Calculated properties

DFT (r2SCAN) run on CsKLi2O2 [No. 8], at the lattice parameters of CsKIn2O2 (remark: without LO-TO splitting) finished: ω_max(Γ) = 567 cm-1
PET-OMat-S (machine-learned potential) run on AsAu2Cs4Sb [No. 38] (remark: without LO-TO splitting) finished: ω_max(Γ) = 191 cm-1
DFT (r2SCAN) run on Bi2O2Se [I4/mmm], +1% biaxial strain in the (100) plane (remark: without LO-TO splitting) finished: ω_max(Γ) = 430 cm-1
DFT (r2SCAN) run on Na2O4Pd3 [No. 71], +2% strain along the [001] axis, no transverse cell relaxation (remark: without LO-TO splitting) finished: ω_max(Γ) = 571 cm-1
r2SCAN+D3(BJ) run on K2LiNaSSe [No. 25], -0.5% isotropic strain within the (100) plane (remark: without LO-TO splitting) finished: ω_max(Γ) = 313 cm-1
DFT (r2SCAN) run on In2MgO6Si [No. 146] (remark: without LO-TO splitting) finished: ω_max(Γ) = 714 cm-1
DFT (r2SCAN) run on GaYZn [No. 186], pressure: 8 GPa (remark: without LO-TO splitting) finished: ω_max(Γ) = 243 cm-1
DFT (r2SCAN) run on Ag2Cl6NaSc [No. 148], +1% [1-100] uniaxial strain (remark: without LO-TO splitting) finished: ω_max(Γ) = 284 cm-1